We ran r²SCAN on migration of the carbon interstitial in V2N (divanadium nitride) (space group P-31m) (on the way C takes a site of N and pushes that atom out, at the highest saddle for diffusion along [001], C next to 6 V, host N displaced off the lattice sites) and found that its nearest C–V separation is 1.98 angstrom and its off-center displacement of C from the vacancy at the nearest ideal N site is 0.09 angstrom.